compound & symmetry & functional & formation energy [eV/atom] \\
\hline
YHf$_3$N$_5$ & Cmcm, orthorhombic & r²SCAN & -1.97 \\
GeClF & Pnma, orthorhombic & r²SCAN & -1.53 \\
Ba$_4$Ca$_2$LaAgHf$_8$O$_{24}$ & Pm, monoclinic & r²SCAN & -3.51 \\
TlTaO$_3$ & R$\bar{3}$, rhombohedral & HSE06 & -2.33 \\